## As1 P1 S6 Ti1 in R3, no. 146
SCAN0 results
remark: doubtful: it includes the strain energy of another functional's geometry
energy of mixing ΔE_mix (reference states: TiP2S6 and TiAs2S6, both in space group R3): 5.446 meV atom⁻¹